Calculated properties

[PBE] CrMoCN (P3m1), (11-20) surface, 7.0 Å film (remark: doubtful): D(E) averaged from about 0.2 eV below to about 0.2 eV above EF = 0.556 states/eV per atom
[PBEsol] MnP-type chromium arsenide, (100)-oriented surface, 5.6 Å film (remark: doubtful: the cells may differ in a second way, such as a distortion that only some of them made, so their differences needn't come from the stated change): D(E) averaged from about 0.2 eV below to about 0.2 eV above EF = 0.888 states/eV per atom, spin polarisation of the electronic states near the Fermi level = 34.17 %, highest spin moment of any atom = 2.738 Bohr magnetons
[PBEsol] 4H-silver (P6_3/mmc, no. 194), (0001)-oriented surface, 7.0 Å film (remark: doubtful: the k-mesh, or the interpolation on it, may be too coarse): D(E) averaged from about 0.2 eV below to about 0.2 eV above EF = 0.309 states/eV per atom
[LDA] tetragonal ScAg2 (I4/mmm, no. 139), (001)-oriented surface, 17.9 Å film: D(E) averaged from about 0.2 eV below to about 0.2 eV above EF = 0.663 states/eV per atom
[PBE+D3(BJ)] vulcanite (copper monotelluride): D(E) averaged from about 0.2 eV below to about 0.2 eV above EF = 0.351 states/eV per atom, Fermi-surface average of vF = 7.008 10⁵ m/s
[PBEsol] vanadium dioxide(R), (100)-oriented surface, 11.3 Å film: D(E) averaged from about 0.2 eV below to about 0.2 eV above EF = 0.471 states/eV per atom, spin polarisation of the electronic states near the Fermi level = 81.40 %, highest spin moment of any atom = 0.915 Bohr magnetons
[PBE] orthorhombic TiVO4 (Cmmm, no. 65), (010)-oriented surface, 9.9 Å film: D(E) averaged from about 0.2 eV below to about 0.2 eV above EF = 0.350 states/eV per atom, spin polarisation of the electronic states near the Fermi level = 99.92 %, highest spin moment of any atom = 1.370 Bohr magnetons
[PBEsol] orthorhombic FeNiB2 (Amm2, no. 38): D(E) averaged from about 0.2 eV below to about 0.2 eV above EF = 0.457 states/eV per atom, Fermi-surface average of vF = 3.018 10⁵ m/s, spin polarisation of the electronic states near the Fermi level = 5.54 %, highest spin moment of any atom = 0.940 Bohr magnetons
[PBEsol] monoclinic WMo5 (P2/m, no. 10), (100)-oriented surface, 10.9 Å film: D(E) averaged from about 0.2 eV below to about 0.2 eV above EF = 0.618 states/eV per atom
[PBE+SOC] HfNi, slab model of the (001) surface, about 10 Å thick: D(E) averaged from about 0.2 eV below to about 0.2 eV above EF = 0.785 states/eV per atom
[PBEsol] orthorhombic Pd3P (Pnma, no. 62), (010)-oriented surface, 3.7 Å film: D(E) averaged from about 0.2 eV below to about 0.2 eV above EF = 0.795 states/eV per atom
[r2SCAN] tetragonal TiTaC2 (P4/mmm, no. 123), (110)-oriented surface, 11.0 Å film: D(E) averaged from about 0.2 eV below to about 0.2 eV above EF = 0.295 states/eV per atom
[WC] cubic Fe (iron) (Fm-3m, no. 225), (001)-oriented surface, 3.6 Å film: D(E) averaged from about 0.2 eV below to about 0.2 eV above EF = 0.883 states/eV per atom, spin polarisation of the electronic states near the Fermi level = -39.16 %, highest spin moment of any atom = 2.580 Bohr magnetons
[r2SCAN] AgCuAl (Imm2), (010) surface, 4.8 Å film: D(E) averaged from about 0.2 eV below to about 0.2 eV above EF = 0.366 states/eV per atom
[PBE] W2Mo3, (100) film, about 13 Å thick ({211} on the underlying cubic axes), with Nb for the outermost Mo: D(E) averaged from about 0.2 eV below to about 0.2 eV above EF = 0.715 states/eV per atom
[PBE] K (potassium), slab model of the (111) surface, about 12 Å thick, with Cs for the outermost K (remark: doubtful): D(E) averaged from about 0.2 eV below to about 0.2 eV above EF = 1.062 states/eV per atom
[r2SCAN] HfNbC2 (P4/mmm), (110) surface, 4.5 Å film: D(E) averaged from about 0.2 eV below to about 0.2 eV above EF = 0.290 states/eV per atom
[PBEsol] Ca (calcium), slab model of the (110) surface, about 14 Å thick: D(E) averaged from about 0.2 eV below to about 0.2 eV above EF = 1.389 states/eV per atom
[vdW-DF-cx] monoclinic ordered Hf0.5Zr0.5N (C2/m, no. 12): D(E) averaged from about 0.2 eV below to about 0.2 eV above EF = 0.262 states/eV per atom
[r2SCAN] trigonal VMoN2 (P-3m1, no. 164), (10-10)-oriented surface, 9.6 Å film: D(E) averaged from about 0.2 eV below to about 0.2 eV above EF = 0.477 states/eV per atom
[PBEsol+D3] trigonal GeSi3C3Sn (P3m1, no. 156), (11-20)-oriented surface, 6.8 Å film: D(E) averaged from about 0.2 eV below to about 0.2 eV above EF = 0.185 states/eV per atom
[r2SCAN+rVV10] orthorhombic Ag3Al (Pmmn, no. 59), (100)-oriented surface, 9.2 Å film (remark: doubtful): D(E) averaged from about 0.2 eV below to about 0.2 eV above EF = 0.302 states/eV per atom
[WC] FeSi2 (Fm-3m): D(E) averaged from about 0.2 eV below to about 0.2 eV above EF = 0.886 states/eV per atom, Fermi-surface average of vF = 4.057 10⁵ m/s, highest spin moment of any atom = 0.000 Bohr magnetons
[PW91] trigonal PbSi3C3Sn (P3m1, no. 156), 2D form, 1 layer (remark: doubtful: the k-mesh, or the interpolation on it, may be too coarse): D(E) averaged from about 0.2 eV below to about 0.2 eV above EF = 0.228 states/eV per atom
[PBE] SrPd2As2 (I4/mmm), (100) surface, 8.9 Å film: D(E) averaged from about 0.2 eV below to about 0.2 eV above EF = 0.422 states/eV per atom
[r2SCAN] cubic NbCd3 (Pm-3m, no. 221), (111)-oriented surface, 7.3 Å film: D(E) averaged from about 0.2 eV below to about 0.2 eV above EF = 1.179 states/eV per atom
[PBE] MnP-type nickel germanide, (100)-oriented surface, 5.4 Å film: D(E) averaged from about 0.2 eV below to about 0.2 eV above EF = 0.681 states/eV per atom
[LDA] cubic TiTaRe2 (Fm-3m, no. 225), (110)-oriented surface, 8.9 Å film: D(E) averaged from about 0.2 eV below to about 0.2 eV above EF = 0.872 states/eV per atom
[PBE] rhombohedral Ti2CO (R-3m, no. 166): D(E) averaged from about 0.2 eV below to about 0.2 eV above EF = 0.415 states/eV per atom, Fermi-surface average of vF = 4.893 10⁵ m/s
[LDA] Ti8CN3 (Cmmm), (100) surface, 10.4 Å film: D(E) averaged from about 0.2 eV below to about 0.2 eV above EF = 0.855 states/eV per atom
[r2SCAN] monoclinic MoAs2 (molybdenum diarsenide) (C2/m, no. 12): D(E) averaged from about 0.2 eV below to about 0.2 eV above EF = 0.327 states/eV per atom
[PBEsol] tetragonal RuNiCu (I4mm, no. 107), (110)-oriented surface, 9.1 Å film: D(E) averaged from about 0.2 eV below to about 0.2 eV above EF = 1.469 states/eV per atom